Simulation summary

According to DFT-PBEsol, P at the (11-22)[1-100] symmetric tilt grain boundary in hcp Ru (one solute atom per 0.95 nm²) (remark: only its sign in r2SCAN was checked against measurements) has a Rice-Wang change in the work of separation per solute atom (negative if embrittling) (solute at its most stable site on either fracture surface) of -2.44 eV.